crystal	space group	method	remark	result	experimental value
LiMnAs	F-43m, No. 216	r²SCAN	-	ΔHf -0.66 eV per atom	-
BiPdAuO₄	C2/c, No. 15	GGA-PBE	-	ΔHf -0.65 eV per atom	-
Cs₅Nb₂S₄Cl₉	Immm, No. 71	GGA-PBE	-	magnetic moment 0.00 μB per atom	-
La₃Ag₄Sn₄	Immm, No. 71	r²SCAN	-	ΔHf -0.65 eV per atom	-
Rb3OBr	Pm-3m	HSE	-	theoretical smallest direct gap 1.58 eV	-
ZnGeTeO₆	P312, No. 149	r²SCAN	-	average volume per atom 10.8 A^3/atom	-
Tl₂CuNiCl₆	P4/mmm, No. 123	r²SCAN	-	ΔHf -0.99 eV per atom	-
LiNiN	Pmc2₁, No. 26	r²SCAN	-	ΔHf -0.11 eV per atom	-
KNaSi8	Pm	r²SCAN+rVV10	-	volumetric mass density 2.25 g/cm3; decomposition energy ΔEd (compound minus competing phases) 55 meV/atom; cohesive energy 4.06 eV per atom; density of states at the Fermi level 0.25 per eV per atom	-
ScMnPd₂	P4₂/mmc, No. 131	r²SCAN	-	volumetric mass density 7.92 g/cm3; decomposition energy ΔEd (compound minus competing phases) 34 meV/atom; cohesive energy 4.56 eV per atom; density of states at the Fermi level 0.52 per eV per atom	-
TiV₂Mo	F-43m, No. 216	GGA-PBE	-	maximum on-site magnetic moment 0.88 μ_B; magnetic polarization J 0.00 T; magnitude of the spin polarisation P at the Fermi energy 0.0 %; energy change from FM to the most stable non-FM ordering -11 meV per magnetic atom	-
WO₂I₂	Pnma, No. 62	r²SCAN+rVV10	-	average volume per atom 24.5 A^3/atom	-
Rb2Mn3F12	R-3m	r²SCAN+U	-	volumetric mass density 3.53 g/cm3; decomposition energy ΔEd (compound minus competing phases) 39 meV/atom	-
Cd₂GeSe₄	Pnma, No. 62	HSEsol	-	theoretical smallest direct gap 1.30 eV; volumetric mass density 5.77 g/cm3; decomposition energy ΔEd (compound minus competing phases) 44 meV/atom	-
SrHgOS	P6₃mc, No. 186	HSE	-	magnetic moment 0.00 μB per atom	-
Cs₂AlF₅	P4/mmm, No. 123	PBE0	-	ΔHf -3.38 eV per atom	-
Pb2Mg5Se7	C2/m	r²SCAN+rVV10	-	bulk modulus K 62 GPa	-
K₂MgSnS₄	I-4, No. 82	r²SCAN	-	volumetric mass density 2.58 g/cm3; decomposition energy ΔEd (compound minus competing phases) 9 meV/atom; cohesive energy 3.54 eV per atom	-
TbHTe	P-6m2, No. 187	GW (G₀W₀@r²SCAN)	4f levels left out	theoretical VBM–CBM gap 2.59 eV	-
KFeZnP₂	Cccm, No. 66	r²SCAN	-	volumetric mass density 3.57 g/cm3; decomposition energy ΔEd (compound minus competing phases) 41 meV/atom; cohesive energy 3.25 eV per atom	-
ScCoC	P4₂/mmc, No. 131	r²SCAN	-	average volume per atom 13.0 A^3/atom	-
Nd2Ru3Si3	P4/nmm	r²SCAN	4f levels left out	theoretical VBM–CBM gap 0.00 eV	-
half-Heusler MnPtSb	-	GGA-PBE	-	volumetric mass density 10.20 g/cm3; decomposition energy ΔEd (compound minus competing phases) 61 meV/atom; cohesive energy 4.38 eV per atom; density of states at the Fermi level 0.32 per eV per atom	density = 10.38 g/cm³ (C1b, slowly cooled from 850 C, ordered)
ordered AuI₀.₇₅Br₀.₂₅	Cm, No. 8	r²SCAN+rVV10	-	ΔHf -0.03 eV per atom	-